Simulation summary

formula	system	method	remark	result
amorphous HfO2 with 6.7 OH/nm²	(cyclopentadienyl)tris(dimethylamido)hafnium adsorbed on a full inhibitor layer of iodoethane (bound by EtI → C2H5* + I*; 1.7 per nm²), at a gas pressure of 10 Pa, in a 1.19 nm² simulation cell	transition-state theory on r²SCAN+rVV10	not checked against measurements; one patch of a glass that a learned potential made; with estimated vibrations	lg θeq for molecular adsorption at 250 °C, with no reactions considered -6.0
amorphous SiO2 with 4.1 OH per nm²	(cyclopentadienyl)trimethoxohafnium adsorbed on a full inhibitor layer of bis(dimethylamino)dimethylsilane (bound by SiMe2(NMe2)2 + H* → SiC4H12N* + C2H7N; 2.1 per nm²), less one molecule per cell,, 1.45 nm² cell, gas at 10 Pa	transition-state theory on rev-vdW-DF2//r²SCAN+rVV10	not checked against measurements; one patch of a glass that a learned potential made; the reference layer relaxed to a lower form; the slab has a lower form; with estimated vibrations	lg θeq for molecular adsorption at 250 °C, with no reactions considered -7.8
clean W(110)	tetrakis(ethylmethylamido)hafnium adsorbed on a full inhibitor layer of trimethoxy(propyl)silane (bound by Si(nPr)(OMe)3 → SiC5H13O2* + CH2O* + ½ H2; 2.0 per nm²), at a gas pressure of 10 Pa, in a 1.48 nm² simulation cell	transition-state theory on r²SCAN+rVV10	not checked against measurements; with estimated vibrations	lg θeq for molecular adsorption at 250 °C, with no reactions considered -7.9
amorphous Si3N4, surface groups: 4.3 NH2/nm² + 4.3 NH/nm²	tetrakis(dimethylamido)hafnium adsorbed on a full inhibitor layer of butanal (bound by butanal → C4H8O*; 0.9 per nm²), at a gas pressure of 10 Pa, in a 1.16 nm² simulation cell	transition-state theory on rev-vdW-DF2//r²SCAN+rVV10	not checked against measurements; one patch of a glass that a learned potential made; the slab has a lower form; with estimated vibrations	lg θeq for molecular adsorption at 250 °C, with no reactions considered -12.7
clean Mo(110)	acetone adsorbed, at a gas pressure of 10 Pa, in a 1.12 nm² simulation cell	transition-state theory on r²SCAN+rVV10	the adsorbed molecule has a nearly broken bond	lg θeq for molecular adsorption at 250 °C, with no reactions considered 0.0
clean (100)-oriented TiN surface	MoF6 adsorbed on a full inhibitor layer of bis(dimethylamino)dimethylsilane (bound by SiMe2(NMe2)2 → SiC4H12N* + C2H6N*; 1.1 per nm²), less one molecule per cell,, at a gas pressure of 10 Pa, in a 1.78 nm² simulation cell	transition-state theory on r²SCAN+rVV10	not checked against measurements; with estimated vibrations	lg θeq for molecular adsorption at 400 °C, with no reactions considered 0.0
bare Ru(0001)	tricarbonyl(trimethylenemethane)ruthenium adsorbed on a full inhibitor layer of CF3COOH (bound by CF3COOH → C2O2F3* + ½ H2; 6.3 per nm²), less one molecule per cell,, 1.57 nm² cell, gas at 10 Pa	transition-state theory on rev-vdW-DF2//r²SCAN+rVV10	not checked against measurements; with estimated vibrations	lg θeq for molecular adsorption at 250 °C, with no reactions considered -12.0
amorphous TiO2 with 4.1 OH per nm²	HfI4 adsorbed, 1.46 nm² cell, gas at 10 Pa	transition-state theory on optB88-vdW//r²SCAN+rVV10	not checked against measurements; one patch of a glass that a learned potential made	lg θeq for molecular adsorption at 250 °C, with no reactions considered 0.0
clean Cu(111)	bis(ethylcyclopentadienyl)ruthenium adsorbed on a full inhibitor layer of butylphosphonic acid (bound by BuPO3H2 → PC4H10O3* + ½ H2; 5.4 per nm²), at a gas pressure of 10 Pa, in a 1.48 nm² simulation cell	transition-state theory on optB88-vdW//r²SCAN+rVV10	not checked against measurements; with estimated vibrations	lg θeq for molecular adsorption at 250 °C, with no reactions considered -7.4
amorphous Al2O3 with 7.2 OH per nm²	Mo(C6H6)2 adsorbed on a full inhibitor layer of bis(dimethylamino)dimethylsilane (bound by SiMe2(NMe2)2 + H* → SiC4H12N* + C2H7N; 1.8 per nm²), less one molecule per cell,, 1.11 nm² cell, gas at 10 Pa	transition-state theory on HSE06-D3(BJ)//r²SCAN+rVV10	not checked against measurements; a structure isn't fully relaxed; one patch of a glass that a learned potential made; the slab has a lower form; with estimated vibrations	lg θeq for molecular adsorption at 250 °C, with no reactions considered -2.3